Formula; System; Method; Remark; Result
oxygen vacancy near the interface of (0001)-oriented GaN with HfO2; 0.8 Å into the amorphous HfO2 from interface 1, the Ga face, (0001), of GaN against HfO2, total charge +1, reaction: H in the O vacancy → the vacancy + H on a nearby anion; r2SCAN; "one path at one site in one model; not checked against measurements"; forward activation energy 1.97 eV
bare Ni(111) surface; ordered monolayer of the phosphonic acid C8H19O3P (R-PO(OH)2 → RPO3* + H2, R = octyl), coverage 4.81 molecules nm⁻², 1 per surface cell; BEEF-vdW on rev-vdW-DF2 geometries; "not checked against measurements; uncertain by about 0.2 μB"; FM slab spin moment difference, coated minus uncoated 0.7 μB per molecule
free-standing (001) slab of monoclinic (P21/c) HfO2 with 6 cation layers; 2×1 surface cell, unpassivated surfaces, 1 La_Hf and 1 F_O co-doping per 53 Å² supercell, dopants in the first (outermost) cation layer; LDA on r²SCAN+rVV10 geometries; the same calculation in r2SCAN+rVV10 missed its lab check; La segregation energy with respect to the middle of the slab (negative values favour segregation) -2.994 eV per La
clean (001) surface of monoclinic ZrO2; ordered monolayer of the phosphonic acid C10H6F17O3P (R-PO(OH)2 → RPO3H* + H*, R = 1H,1H,2H,2H-perfluorodecyl, H* on a surface anion); rev-vdW-DF2; "not checked against measurements; the surface may rebuild to a lower form; a small difference, which magnifies errors; at one density or more, protons moved, so the layer isn't quite the equation's product; at one density or more, includes a rearrangement of the surface"; ΔE_rxn per additional molecule for a coverage change from 2.48 to 3.73 nm⁻² (exothermic if negative) -3.3 eV
elementary step SiH2I2* → SiHI2* + H* on NiSi2(111) (Si termination) with CH2CHCH2 pre-adsorbed at 5.2 per nm²; simulation cell of 1.15 nm² in the surface plane; harmonic transition-state theory on rev-vdW-DF2; "this method missed its lab check on clean surfaces' barriers; the layer has a lower arrangement that the search missed; the surface itself rearranges; the search may have missed a lower arrangement of the layer; the barrier may be too low, as DFT didn't follow the whole path"; log10(sr) at 300 °C, with sr the reactive sticking coefficient without blocking by the layer -9.5
silylation channel of the gas-phase ReCl5 + Si2H6 reaction leading to Re(SiH3)Cl4 + SiH3Cl; -; PBE0-D3(BJ)//ωB97X-D3(BJ) (ωB97X-V for some structures); "not checked against measurements; a lower saddle may exist; part of the path wasn't followed, so the barrier may be higher; strong spin-orbit coupling is left out"; transition-state enthalpy at 298 K relative to the separated reactants, triplet path 66.2 kJ mol⁻¹
a-In–Ga–Zn–O with cation ratio In:Ga:Zn = 10:1:1; "O atom (neighbours In at 2.05 Å (which has 5 O), In at 2.15 Å (6 O), In at 2.22 Å (6 O); 2.71 Å from the defect) at interstitial H (charge -1; as H on metal; nearest metals In at 1.8 Å, Zn at 2.2 Å, In at 2.8 Å, In at 3.2 Å and In at 3.2 Å)"; r2SCAN; "not checked against measurements; a learned potential made the glass; usually not the lowest form at this charge; includes a lasting rearrangement of the glass; without the cell's charged background, about 0.2 eV higher per unit of positive charge; with the core hole its sign may differ"; "initial-state O 1s core-level binding energy shift relative to the O average in the defect-free film -0.56 eV; ΔEB(O 1s, initial state) with respect to the same site in the defect-free cell -0.68 eV"
bare β-Si3N4(10-10); "surface Si atom (bonded to 3 N; 0.1 Å below the adsorbate-free surface's top heavy atom; one of 2 alike) beside intact adsorbed CO, coverage 0.76 per nm²"; r²SCAN on r²SCAN+rVV10 geometries; a bond of the surface opens; ground-state Bader charge of Si 2.95 e
reaction C6H6* → cyclo[CCHCHCHCHCH]* + H* on Si/Ti-terminated Ti5Si3(0001); -; RPBE//rev-vdW-DF2; the program warned about an electronic state; "ETS − EIS, with the adsorbed reactant as initial state 1.13 eV; ETS − E(gas-phase reactant) 0.76 eV"
hydroxylated (101) face of α-cristobalite SiO2 with 4.9 OH nm⁻² present as single silanols; "band of the bend of CH bonded to two C and Ru (mixed with the C-C stretch of CH bonded to two C and Ru; the 3rd highest in wavenumber of 5 such; 2 modes per cell) at the reacting site before the step O-Ru(C5H5)* + H2O + H2O → O-Ru(OH)* + CpH + H2O (earlier: RuCp2 binds at O-H and loses Cp as CpH), lateral cell size 1.6 nm²"; PBEsol; "not checked against measurements; rough, from few k-points"; in-plane infrared intensity Ix + Iy per cell 1.3 km/mol
Zn on Ga's site with added H near the interface of Al2O3 on GaN(0001); depth 3.4 Å in the GaN, Ga-polar (0001) face against Al2O3, interface 1; r2SCAN; "one site in one model; not checked against measurements"; passivation reaction energy relative to H2 molecules, with the Fermi level at GaN midgap (negative if exothermic) -0.21 eV
B1 magnesia; Ag_Mg defect, spin magnetic moments of 2 and 1 μB in charge states +1 and 0, respectively; HISS; such barriers missed their lab check, and real ones can be far lower; "classical hole capture barrier at charge 0 from the configuration coordinate diagram 0.18 eV; Marcus-theory energy barrier to hole capture, initial charge 0 0.12 eV"
a-In–Ga–Zn–O with cation ratio In:Ga:Zn = 4:1:1; O atom (neighbours In at 2.08 Å (which has 6 O), In at 2.08 Å (6 O), In at 2.13 Å (5 O)), defect-free, melt-quenched sample 5, broadened by 1 eV, energy scale aligned to the experimental peak of ZnO; LAK with a full core hole on r²SCAN geometries; "not checked against measurements; a learned potential made the glass"; "O K-edge σ_abs at peak 1 of 2 1.05 Mb; O K-edge XAS intensity at the top of peak 2 of 2 (as a cross section) 0.78 Mb"
a-In-Zn-O (cation ratio In:Zn = 1:5); "O atom (bonded to 2 In and 2 Zn; 2.97 Å from the defect) at an O vacancy with one H 2.6 Å away (charge +1; as H on metal; the missing O was bonded to 1 In and 3 Zn; the metals nearest to the vacant site are Zn at 2.4 Å, Zn at 2.6 Å, Zn at 2.7 Å, In at 2.9 Å and Zn at 3.1 Å)"; r2SCAN; "such values missed their lab check; a learned potential made the glass; includes a lasting rearrangement of the glass"; "¹⁷O quadrupole coupling constant (C_Q) -1.56 MHz; asymmetry parameter η of the electric field gradient tensor 0.84"
4H-SiC(0001):H (one H on every first-layer Si); "F atom (in ClF, which has no bond to the surface; bonded to Cl) of reacted ClF3 (split into ClF (with no bond to the surface) and 2 × F (on Si)), adsorption density 1.02 nm⁻²"; PBEsol ΔSCF on r²SCAN+rVV10 geometries; "not checked against measurements; other products may be lower; less sure, as electrons probably drifted into a level that the hole pulls down; a charge-transfer final state, so the main line may lie higher"; F 1s BE shift from the 3-atom average of F bonded to Cl in gas-phase ClF3 -4.18 eV
first transition state in the aqueous cleavage of the Si-O bond of Si(CH3)(OH)2-OSi(OH)3 (a cluster model of a low-k organosilicate) by HF with HCl; "3 further explicit waters, etchant at 1 mol/L, its parts already together, associative path; at this point: Si-F forms and 2 H transfers"; ωB97M-V/SMD//B3LYP-D4; -; "Wiberg bond index (WBI) for the Si-O bond to the departing group 0.72; IAO-derived charge of the silicon center 1.82 e; intrinsic atomic orbital (IAO) charge of the departing oxygen -1.01 e; Wiberg index for the partially formed Si-F bond 0.20"